Calculated properties

When BiNiO6Sr2 (I4/m) is calculated with PBEsol+U, the largest ωLO among the polar modes is 617 1/cm.
We ran r²SCAN and r²SCAN+rVV10 on Cu2Se4W (I-42m) and found that its maximum Pockels coefficient r_max is 3.81 pm/V, its maximum n³r is 72.0 pm/V and its largest n³r divided by the dielectric constant along the field is 9.62 pm/V.
When AgAlSiTe4 (I-4) is calculated with DFT-r2SCAN, the ordinary index of refraction no (E ⊥ c) is 2.947 and the index of refraction for c-polarized light is 2.949.
We ran DFT-r2SCAN on corundum-type Lu2S3 and found that its band center of the strongest IR absorption is 236 1/cm, its highest infrared intensity among the vibrational modes is 980 km/mol, its total IR intensity is 2519 km/mol and its largest ωLO among the polar modes is 338 1/cm.
We ran r²SCAN+U on F6FeMn2 (P4_2/mnm) and found that its Mn-projected mean phonon frequency is 201 1/cm, its Fe-projected mean phonon frequency is 213 1/cm and its F-projected mean phonon frequency is 265 1/cm.
When Pb5I2F8 (R3m) is calculated with r²SCAN+rVV10 and r²SCAN, the average electronic contribution to the dielectric constant is 4.42.
When ClCu3ErO8Se2 francisite is calculated with DFT-r2SCAN, the frequency of the highest phonon mode is 825 1/cm, the ωLO,max at Γ is 825 1/cm, the DOS-weighted average phonon frequency ωav is 331 1/cm, the ΘD from the first moment of the phonon DOS is 636 K, the largest gap in the phonon spectrum is 47 1/cm and the ZPVE is 61.6 meV per atom.
When holes in HfMgO3 (R3c) is calculated with HSE06+SOC, the peak relaxation-time-normalized power factor at 300 K is 19 ×10¹⁰ W/(m K² s), the peak relaxation-time-normalized power factor at 600 K is 32 ×10¹⁰ W/(m K² s) and the peak relaxation-time-normalized power factor at 900 K is 34 ×10¹⁰ W/(m K² s).